Simulation summary

1. S at the Σ5 (001) twist grain boundary in fcc Ir, 1 solute atom per 0.74 nm²: DFT (r2SCAN) (remark: only its sign was checked against measurements) free-surface minus interface segregation energy per solute atom (Rice-Wang, negative = embrittling), with the most stable site on either fracture surface -3.79 eV, change in the Griffith work of interfacial separation due to the solute (most stable site on either fracture surface) -0.82 J m⁻²